compound	case	theory	remark	result
amorphous SiO2 with 4.1 OH per nm²	band of the C-C stretch of CH3 bonded to C (mixed with the N-C stretch of CH2 bonded to C and N; the lower in wavenumber of 2 such; one mode per cell) at the reacting site before the step O-H* + (O)2Hf(NEtMe)2* → (O)3Hf(NEtMe)* + HNEtMe (earlier: Hf(NEtMe)4 binds at O-H and loses NEtMe as HNEtMe, then the grafted group loses NEtMe as HNEtMe to another O-H), 1.5 nm² cell	PBEsol	not checked against measurements; one small patch, and a learned potential made the glass; rough, from few k-points	infrared intensity per cell, sum of the two in-plane polarizations 96 km/mol
amorphous Al2O3 with 7.2 OH per nm²	band of the symmetric Al-O stretch of OH bonded to two Al (one mode per cell), 1.1 nm² cell	rev-vdW-DF2	not checked against measurements; one small patch, and a learned potential made the glass; less sure, as it couples to atoms that were held	IIR per cell (E ⊥ surface) 17 km/mol
otherwise H-saturated Ge(110) surface	band of the As-H stretch of AsH2 bonded to Ge (2 modes per cell) at the reacting site after the step AsH3(g) → AsH2* + H* (at two bonded surface atoms (bare Ge and bare Ge)), 1.4 nm² supercell	PBEsol	not checked against measurements; the product may have lower forms	IIR per cell (E ⊥ surface) 1.5 km/mol
clean Ru(0001)	band of the umbrella of CH3 bonded to three Ru (one mode per cell) at the reacting site after the step InMe3 → InMe2* + Me*, 1.0 nm² supercell	rev-vdW-DF2	not checked against measurements; the product may have lower forms	IIR per cell (E ⊥ surface) 10 km/mol